Calculated properties

Task: estimate the PBEsol result for As1 Be2 P3 Sn2 [C2].
Answer: lowest zone-center optical phonon frequency (negative if imaginary) 90.79 cm⁻¹

Q: What does PBEsol give for Ge1 Mn2 Sn1 [P4/mmm] (cell parameters taken from Mn<sub>2</sub>GeAl)?
A: The mean NN distance is 2.468 Å and the average distance from the Sn site to its 14 nearest neighbors is 2.725 Å.

Task: estimate the WC result for Cd1 Mg2 S5 Zn2 [I-4m2].
Answer: direction-averaged hole mass m<sub>h</sub> (harmonic mean) 0.836 m₀, G<sub>VRH</sub> 21.44 GPa, VRH Young's modulus 58.41 GPa, elastic stiffness coefficient c<sub>11</sub> 106.7 GPa and elastic stiffness coefficient c<sub>12</sub> 41.93 GPa

Q: What does r2SCAN give for CaRhCoP2 [I-4m2] (at 4 GPa)?
A: The lattice parameter a is 3.927 Å, the c-axis lattice parameter is 9.436 Å, the calculated density is 6.023 g/cm^3, the mean NN distance is 2.444 Å, the shortest Co–X distance (X in the first shell) is 2.303 Å and the longest Co bond length in the first coordination shell is 2.303 Å.

Q: What does r2SCAN give for Cu3Pb3Se5Te [P3m1]?
A: The V/N is 23.1 A^3/atom.

Q: What does PBEsol give for Al6 O12 Te1 [R-3]?
A: The electron effective mass is 0.54 m₀.

Q: What does LDA give for Co1 H6 Rb3 [Fm-3m]?
A: The G<sub>VRH</sub> is 18.20 GPa, the VRH Young's modulus is 45.45 GPa, the elastic stiffness coefficient c<sub>11</sub> is 61.02 GPa, the elastic stiffness coefficient c<sub>12</sub> is 14.67 GPa and the elastic stiffness coefficient c<sub>44</sub> is 15.47 GPa.

Task: estimate the PBEsol result for Al1 Cr4 Ga1 [Cmmm].
Answer: V/N 12.1 A^3/atom

Q: What does PBEsol give for Dy1 Ni1 Ru1 [Imma] (ε<sub>biax</sub> = -2.4% in the (100) plane)?
A: The V/N is 15.5 A^3/atom.

Q: What does r2SCAN-L give for Ag1 Au4 Ca2 Sn3 [P-4m2] (remark: doubtful: it includes the strain energy of another functional's geometry)?
A: The E<sub>form</sub> is -0.40 eV per atom.

Task: estimate the PBEsol result for NiTa<sub>2</sub>O<sub>6</sub> (nickel tantalate) [P4<sub>2</sub>/mnm].
Answer: net magnetization 0.22 Bohr magnetons per atom

Task: estimate the r2SCAN result for Ba<sub>3</sub>Cr<sub>2</sub>O<sub>8</sub> (barium chromate(V)) [R-3m].
Answer: net magnetization 0.15 Bohr magnetons per atom

Task: estimate the PBEsol result for Co1 Pt1 Rh1 Ta1 [Pmmm] (under uniaxial strain of +1% in the [001] direction).
Answer: computed E<sub>gap</sub> 0.00 eV

Q: What does TPSS give for Mg2 Pt3 Sc2 [R-3m] (ε<sub>biax</sub> = -1.5% in the (0001) plane)?
A: The computed E<sub>gap</sub> is 0.00 eV.

Task: estimate the PBEsol+D3(BJ) result for Ag2 Mg1 Se4 Sn1 [I-42m] (ε<sub>biax</sub> = +0.75% in the (110) plane).
Answer: computed E<sub>gap</sub> 0.00 eV

Task: estimate the PET-OMAD-S (machine-learned potential) result for In2AlN2As [P3m1].
Answer: elastic stiffness coefficient c<sub>44</sub> 20.47 GPa, isotropic Poisson ratio (VRH) 0.386, Vickers hardness H<sub>V</sub> from an empirical formula 3.703 GPa, polycrystalline longitudinal elastic wave velocity v<sub>l</sub> 4.798 km s⁻¹, v<sub>t</sub> (polycrystal) 2.068 km s⁻¹ and θ<sub>D</sub> from the mean sound velocity 268.7 K